BiY6Sb3Se2 in C2/m
functional: r2SCAN+rVV10
remark: metallic, and in good metals electrons carry most of the heat
B/G: 1.61
longitudinal sound velocity vL: 4.49 km/s
transverse speed of sound: 2.62 km/s
average acoustic velocity: 2.91 km/s
Debye temperature TD: 285 K
κL,min: 0.59 W m⁻¹ K⁻¹

Gd2SiO4Te in Pbcm
functional: r2SCAN
B/G: 2.06
longitudinal sound velocity vL: 5.18 km/s
transverse speed of sound: 2.81 km/s
average acoustic velocity: 3.14 km/s
Debye temperature TD: 377 K
κL,min: 0.98 W m⁻¹ K⁻¹

Ni9Zr2La in R-3m
functional: r2SCAN
remark: metallic, and in good metals electrons carry most of the heat
B/G: 2.57
longitudinal sound velocity vL: 5.43 km/s
transverse speed of sound: 2.75 km/s
average acoustic velocity: 3.08 km/s
Debye temperature TD: 383 K
κL,min: 1.1 W m⁻¹ K⁻¹

La4IrAsS2 in P2/m
functional: r2SCAN+rVV10
remark: metallic, and in good metals electrons carry most of the heat
B/G: 2.11
longitudinal sound velocity vL: 4.19 km/s
transverse speed of sound: 2.26 km/s
average acoustic velocity: 2.52 km/s
Debye temperature TD: 250 K
κL,min: 0.54 W m⁻¹ K⁻¹

Sc4GeS3 in I4/mmm
functional: r2SCAN
remark: metallic, and in good metals electrons carry most of the heat
B/G: 1.47
longitudinal sound velocity vL: 6.91 km/s
transverse speed of sound: 4.12 km/s
average acoustic velocity: 4.56 km/s
Debye temperature TD: 513 K
κL,min: 1.2 W m⁻¹ K⁻¹

Ti2Gd2O7 in C2/m
functional: r2SCAN
B/G: 3.59
longitudinal sound velocity vL: 5.60 km/s
transverse speed of sound: 2.52 km/s
average acoustic velocity: 2.85 km/s
Debye temperature TD: 342 K
κL,min: 0.97 W m⁻¹ K⁻¹

Al2Au2La in P4/nmm
functional: r2SCAN
remark: metallic, and in good metals electrons carry most of the heat
B/G: 2.46
longitudinal sound velocity vL: 4.13 km/s
transverse speed of sound: 2.12 km/s
average acoustic velocity: 2.37 km/s
Debye temperature TD: 257 K
κL,min: 0.62 W m⁻¹ K⁻¹

Sc4SbS3 in P63/mmc
functional: r2SCAN
remark: metallic, and in good metals electrons carry most of the heat
B/G: 1.66
longitudinal sound velocity vL: 6.33 km/s
transverse speed of sound: 3.66 km/s
average acoustic velocity: 4.06 km/s
Debye temperature TD: 450 K
κL,min: 1.1 W m⁻¹ K⁻¹

ordered Hf0.25Zr0.75Al2 in P3m1
functional: r2SCAN
remark: metallic, and in good metals electrons carry most of the heat
B/G: 1.23
longitudinal sound velocity vL: 6.96 km/s
transverse speed of sound: 4.35 km/s
average acoustic velocity: 4.79 km/s
Debye temperature TD: 550 K
κL,min: 1.3 W m⁻¹ K⁻¹

KSb2 in C2/m
functional: r2SCAN+rVV10
B/G: 1.75
longitudinal sound velocity vL: 2.93 km/s
transverse speed of sound: 1.67 km/s
average acoustic velocity: 1.86 km/s
Debye temperature TD: 169 K
κL,min: 0.33 W m⁻¹ K⁻¹

ordered LaGe0.5Si1.5 in Imm2
functional: r2SCAN
remark: metallic, and in good metals electrons carry most of the heat
B/G: 2.39
longitudinal sound velocity vL: 4.75 km/s
transverse speed of sound: 2.46 km/s
average acoustic velocity: 2.76 km/s
Debye temperature TD: 291 K
κL,min: 0.68 W m⁻¹ K⁻¹

Zn3Ga2Al2 in P-1
functional: r2SCAN
remark: metallic, and in good metals electrons carry most of the heat
B/G: 4.17
longitudinal sound velocity vL: 4.17 km/s
transverse speed of sound: 1.78 km/s
average acoustic velocity: 2.01 km/s
Debye temperature TD: 233 K
κL,min: 0.65 W m⁻¹ K⁻¹

Cs3Cd2F7 in I4/mmm
functional: r2SCAN
B/G: 2.55
longitudinal sound velocity vL: 3.66 km/s
transverse speed of sound: 1.86 km/s
average acoustic velocity: 2.08 km/s
Debye temperature TD: 229 K
κL,min: 0.56 W m⁻¹ K⁻¹

ZrPd7Ge2 in I4/mmm
functional: r2SCAN
remark: metallic, and in good metals electrons carry most of the heat
B/G: 2.78
longitudinal sound velocity vL: 4.95 km/s
transverse speed of sound: 2.44 km/s
average acoustic velocity: 2.74 km/s
Debye temperature TD: 322 K
κL,min: 0.85 W m⁻¹ K⁻¹

LaY2N3 in C2/m
functional: r2SCAN
B/G: 1.52
longitudinal sound velocity vL: 6.79 km/s
transverse speed of sound: 4.02 km/s
average acoustic velocity: 4.45 km/s
Debye temperature TD: 526 K
κL,min: 1.3 W m⁻¹ K⁻¹

Sc8NiZn2 in C2/m
functional: r2SCAN
remark: metallic, and in good metals electrons carry most of the heat
B/G: 2.30
longitudinal sound velocity vL: 5.26 km/s
transverse speed of sound: 2.76 km/s
average acoustic velocity: 3.09 km/s
Debye temperature TD: 334 K
κL,min: 0.79 W m⁻¹ K⁻¹